C3Ge5Si4 (Pm, No. 6) by r2SCAN meta-GGA => enthalpy of formation 0.40 eV atom⁻¹
copper aluminum diselenide (Cm, No. 8), same cell size and shape as CuAlS2 by GAM => photon energy at which the absorption coefficient reaches 10 μm⁻¹ 2.667 eV, reflectivity at 589 nm 27.07 %, 589 nm refractive index 3.142, extinction coefficient k at 589 nm 0.277, 193 nm refractive index 2.314, extinction coefficient k at 193 nm 2.308; vs measured: unstrained CuAlSe2 (chalcopyrite, I-42d): refractive index 2.6
Co7Ir (P-6m2, No. 187) by DFT (PBEsol) => cell volume per atom 10.9 Å³ per atom
AgLiSc2Te4 (Ima2, No. 46) by HSE06 hybrid DFT => CBM effective mass 0.57 m_e
L12 titanium trialuminide (Pm-3m, No. 221) by WC => cell volume per atom 15.4 Å³ per atom
GaGeP (P3m1) by DFT (PBEsol) => harmonic mean of the directional hole effective masses 0.127 m_e, modulus of rigidity (Hill average) 51.79 GPa, Young's modulus (Voigt–Reuss–Hill average) 127.1 GPa, stiffness matrix element C11 154.3 GPa, stiffness matrix element C12 43.44 GPa
barium dititanate (Pnma, No. 62), uniaxial strain ∥ [010]: +1.6%, transverse dimensions constant by r2SCAN meta-GGA => harmonic mean of the directional hole effective masses 3.286 m_e, strain energy per atom 2.279 meV/atom, uniaxial stress (tension positive) 3.705 GPa
silver gallium selenide (Ibam, No. 72) by v2-sregTM => harmonic mean of the directional hole effective masses 0.911 m_e
Au2GeS2Se2Zn (Fmm2, No. 42) by DFT-LDA => cell volume per atom 22.3 Å³ per atom
AlHfPd6 (Cmmm, No. 65), P4/mmm ordered phase by DFT (PBEsol) => density of states within about 0.4 eV of the Fermi energy 0.478 states/eV per atom
Mo2Ti3 (R-3m, No. 166) by r²SCAN+rVV10 => density of states within about 0.2 eV of the Fermi energy 1.176 states/eV per atom
hexagonal Gd2O3 (P-3m1), -0.8% biaxial strain in the (11-20) plane by DFT (PBEsol) => ε⊥ (normal to the (11-20) plane) 0.790 %